First-principles data

Compound & Functional & Remark & Reaction energy E$_{rxn}$, non-interacting separate adsorbates [eV] \\
\hline
dissociation of adsorbed cyclo[C(CH$_2$CH$_3$)(SiI$_3$)CHCHCHCH] into cyclo[C(CH$_2$CH$_3$)(SiI$_2$)CHCHCHCH]* and I* on Ni/Si-terminated NiSi(111) & r2SCAN+rVV10//rev-vdW-DF2 & not checked against measurements & -1.95 \\